PBEsol ΔSCF on r2SCAN+rVV10 geometries predicts that a C atom (in C7H11HfO2; bonded to 3 H and C) of the adsorbed product of the step O-Hf(MeCp)2(OMe)* + H2O → O-Hf(MeCp)(OH)(OMe)* + MeCpH (earlier: Hf(MeCp)2Me(OMe) binds at O-H and loses Me as CH4) on α-cristobalite SiO2(101) with 4.9 single silanols per nm² (coverage 0.61 per nm²) (remark: not checked against measurements; the product may have lower forms) has a core-level C 1s binding-energy shift (relative to C bonded to 3 H and C in gaseous Hf(MeCp)2Me(OMe)) of 0.14 eV.